Computed values

Formula	Symmetry	System	Theory	Remark	Highest optical phonon frequency at Γ [1/cm]
Au3Mn2	I4/mmm	-	GGA-PBEsol	not the ground state; without LO-TO splitting	204
FeSi-type ruthenium monosilicide	P213	-3% biaxial strain in the (111) plane, other dimensions held	r²SCAN	without LO-TO splitting	487